Relaxed structures from a DFT study of the aqueous cleavage of the Si-O bond of SiF3-OSn(OH)3 (a cluster model of a silicate of Sn) by HF2⁻; 3 further explicit waters

They can include metastable forms and fragments. Learned potentials proposed many of the starting structures.

The reactants' complex (5 F, 10 H, 7 O, 1 Si and 1 Sn atoms, charge -1, singlet), relaxed in B3LYP-D4 in a continuum of water:
24
pbc="F F F"
O 2.247 -0.23 0.632
Sn 0.61 1.112 0.021
O 1.756 2.04 -1.363
O 1.075 2.404 1.497
O -0.533 0.045 1.349
Si -0.511 -1.264 2.201
F 0.082 -2.553 1.473
F 0.331 -1.146 3.554
F -1.974 -1.691 2.674
F 2.289 -1.918 -1.101
F -3.194 0.749 -0.565
O 0.255 -0.494 -1.409
O -1.185 1.981 -0.579
O -2.066 -1.66 -0.909
H 2.381 -1 -0.077
H 1.715 1.58 -2.216
H 1.631 3.123 1.16
H -0.605 -0.994 -1.255
H 1.022 -1.166 -1.391
H -2.596 -0.838 -0.777
H -2.261 1.327 -0.579
H 3.097 0.227 0.742
H -2.468 -2.103 -1.671
H -1.101 2.47 -1.413

The products' complex (5 F, 10 H, 7 O, 1 Si and 1 Sn atoms, charge -1, singlet), relaxed in B3LYP-D4 in a continuum of water:
24
pbc="F F F"
O -3.758 0.255 0.028
Sn -1.981 -0.412 0.629
O -1.166 -2.078 -0.139
O -1.401 0.413 -1.348
O -0.628 0.889 1.355
Si 2.28 1.506 -1.159
F 3.392 0.276 -1.462
F 3.411 2.344 -0.23
F 2.694 2.339 -2.56
F 1.082 0.598 -2.038
F 1.083 2.625 -0.751
O 1.779 0.538 0.36
O -2.683 -1.162 2.374
O 1.551 -2.052 0.008
H -4.418 0.121 0.728
H -1.454 -2.851 0.374
H -1.783 1.286 -1.538
H -0.611 0.859 2.327
H 1.777 -0.463 0.236
H 0.874 0.754 0.745
H -1.974 -1.568 2.898
H -0.432 0.474 -1.579
H 0.562 -2.117 -0.04
H 1.804 -2.575 0.784

An intermediate (5 F, 10 H, 7 O, 1 Si and 1 Sn atoms, charge -1, singlet), relaxed in B3LYP-D4 in a continuum of water:
24
pbc="F F F"
O 0.917 0.372 -2.522
Sn -0.053 -0.814 -1.211
O -0.287 -2.275 -2.587
O 1.877 -1.506 -0.403
O 0.167 0.898 0.062
Si -0.746 1.765 1.386
F -1.588 2.567 2.596
F -1.325 0.257 1.917
F -0.123 3.211 0.774
F 0.624 1.583 2.402
F -2.108 1.887 0.326
O -1.983 0.217 -1.708
O -0.947 -1.851 0.253
O 2.252 -0.57 1.998
H 1.027 -0.085 -3.371
H -0.744 -3.039 -2.2
H 2.643 -1.234 -0.937
H -2.756 -0.371 -1.751
H -2.174 0.887 -0.999
H 0.771 1.518 -0.377
H 1.651 0.195 2.143
H -1.151 -1.24 0.988
H 2.042 -1.157 0.54
H 2.012 -1.217 2.679

An intermediate (5 F, 10 H, 7 O, 1 Si and 1 Sn atoms, charge -1, singlet), relaxed in B3LYP-D4 in a continuum of water:
24
pbc="F F F"
O 2.562 -1.494 -1.146
Sn 0.756 -1.017 -0.381
O 1.594 -0.411 1.545
O 0.577 -2.957 0.157
O -1.01 -0.524 0.444
Si -2.333 0.352 0.141
F -2.286 1.881 -0.442
F -3.815 -0.286 0.413
F -2.361 1.009 1.734
F 0.994 2.861 0.27
F -2.472 -0.195 -1.513
O -0.295 -1.382 -2.325
O 0.879 0.952 -1.102
O 0.251 1.583 2.505
H 3 -0.728 -1.548
H 2.532 -0.154 1.529
H -0.279 -3.098 0.589
H -0.403 -2.324 -2.544
H -1.209 -1.01 -2.207
H 0.488 2.199 1.773
H 0.949 1.964 -0.367
H -0.689 1.361 2.336
H 1.077 0.358 1.983
H 1.493 1.06 -1.845

An intermediate (5 F, 10 H, 7 O, 1 Si and 1 Sn atoms, charge -1, singlet), relaxed in B3LYP-D4 in a continuum of water:
24
pbc="F F F"
O 0.066 -0.345 -2.991
Sn 0.095 -0.852 -1.036
O 0.475 -2.787 -1.427
O 2.228 -0.437 -0.765
O -0.274 0.912 -0.273
Si -1.206 1.67 0.949
F 0.186 2.553 1.488
F -2.65 0.761 0.526
F -1.657 2.93 -0.099
F -0.826 0.415 2.129
F -2.115 2.416 2.189
O -2.094 -1.275 -0.937
O 0.209 -1.639 1.065
O 2.543 1.302 1.131
H -0.16 0.594 -3.089
H 0.429 -2.941 -2.384
H 2.775 -1.218 -0.575
H -2.341 -2.129 -0.542
H -2.476 -0.556 -0.356
H 1.683 1.777 1.229
H -0.199 -0.925 1.634
H -0.289 -2.459 1.223
H 2.4 0.245 -0.025
H 3.199 1.988 0.934

An intermediate (5 F, 10 H, 7 O, 1 Si and 1 Sn atoms, charge -1, singlet), relaxed in B3LYP-D4 in a continuum of water:
24
pbc="F F F"
O -1.324 -1.239 -1.149
Sn 0.741 -0.968 -0.632
O 2.627 -0.442 0.051
O 0.614 -2.653 0.461
O -0.061 0.265 0.905
Si -1.525 1.394 1.196
F -1.24 2.082 -0.368
F -1.767 0.653 2.699
F -2.799 2.471 1.453
F -0.416 2.48 1.874
F 2.488 0.677 2.149
O 1.32 -1.657 -2.436
O 0.656 0.968 -1.718
O -2.569 0.212 0.403
H -1.534 -1.037 -2.076
H 3.124 0.074 -0.605
H 1.459 -2.839 0.9
H 1.486 -2.612 -2.388
H 0.662 0.519 1.513
H -0.059 1.53 -1.311
H 0.465 0.9 -2.669
H 2.623 0.201 1.229
H -1.942 -0.632 -0.525
H -3.03 -0.348 1.044

An intermediate (5 F, 10 H, 7 O, 1 Si and 1 Sn atoms, charge -1, singlet), relaxed in B3LYP-D4 in a continuum of water:
24
pbc="F F F"
O 2.379 -0.492 -0.248
Sn 0.771 0.497 -1.078
O 1.164 0.281 -3.041
O -0.132 -1.464 -0.996
O -0.073 0.797 0.837
Si -1.434 0.026 1.867
F -2.702 -0.619 2.769
F -1.913 1.612 2.23
F -2.441 0.056 0.457
F -0.387 0.018 3.199
F 1.962 -1.903 1.66
O -1.301 1.158 -1.631
O 1.422 2.395 -0.944
O -0.854 -1.557 1.352
H 3.112 0.115 -0.056
H 1.202 -0.656 -3.291
H -0.52 -1.603 -0.007
H -1.614 0.832 -2.492
H -1.915 0.797 -0.94
H 0.101 1.707 1.125
H 1.878 2.66 -1.758
H 2.148 -1.29 0.853
H 0.005 -1.777 1.758
H -0.861 -1.591 -1.626

An intermediate (5 F, 10 H, 7 O, 1 Si and 1 Sn atoms, charge -1, singlet), relaxed in B3LYP-D4 in a continuum of water:
24
pbc="F F F"
O 2.344 -0.534 -0.259
Sn 0.634 0.399 -1.147
O 1.109 0.198 -3.1
O -0.155 -1.483 -1.102
O -0.14 0.718 0.827
Si -1.4 -0.067 1.892
F -2.554 -0.872 2.803
F -2.028 1.446 2.261
F -2.395 -0.194 0.502
F -0.327 -0.015 3.184
F 1.841 -1.877 1.657
O -1.438 1.147 -1.605
O 1.345 2.269 -0.886
O -0.655 -1.69 1.396
H 3.045 0.098 -0.028
H 1.506 1.01 -3.455
H -0.61 -1.76 0.383
H -2.03 0.733 -0.931
H -1.785 0.895 -2.478
H 0.241 1.521 1.215
H 1.86 2.558 -1.656
H 2.141 -1.142 0.626
H 0.33 -1.781 1.646
H -0.878 -1.577 -1.742

An intermediate (5 F, 10 H, 7 O, 1 Si and 1 Sn atoms, charge -1, singlet), relaxed in B3LYP-D4 in a continuum of water:
24
pbc="F F F"
O 2.206 0.244 0.481
Sn 0.87 -0.435 -1.139
O 0.352 -1.916 0.401
O 1.389 1.192 -2.215
O -0.596 0.762 0.014
Si -2.199 1.25 -0.223
F -2.353 1.568 1.417
F -2.571 2.801 -0.562
F -3.406 0.157 -0.141
F 0.65 1.203 2.148
F -2.044 0.946 -1.877
O 2.423 -1.605 -1.669
O -0.515 -1.296 -2.316
O -0.267 -1.143 2.793
H 1.683 0.678 1.249
H 0.08 -1.618 1.339
H 0.039 -0.201 2.706
H 2.21 -2.106 -2.472
H 2.842 0.908 0.164
H 0.829 1.954 -1.997
H -0.209 0.994 0.931
H 1.051 -2.583 0.513
H -1.228 -1.094 2.919
H -1.237 -0.661 -2.464

The products' complex (5 F, 10 H, 7 O, 1 Si and 1 Sn atoms, charge -1, singlet), relaxed in B3LYP-D4 in a continuum of water:
24
pbc="F F F"
O -3.223 -0.263 -0.207
Sn -1.532 -0.764 0.797
O -1.805 -2.775 0.848
O -0.706 -0.949 -1.274
O 0.46 -0.97 1.252
Si 2.483 1.308 -1.094
F 1.534 1.914 0.198
F 3.881 1.657 -0.23
F 2.509 2.788 -1.874
F 3.36 0.523 -2.293
F 1.016 0.898 -1.911
O 2.384 -0.339 -0.214
O -2.114 -0.241 2.673
O -1.018 1.417 0.58
H -3.94 -0.101 0.426
H -2.707 -2.998 0.571
H -0.051 -0.246 -1.534
H 0.638 -0.666 2.156
H 2.586 -1.108 -0.771
H 1.558 -0.58 0.389
H -2.327 -1.036 3.186
H -1.395 -0.949 -1.958
H -1.529 1.861 -0.118
H -0.062 1.618 0.405
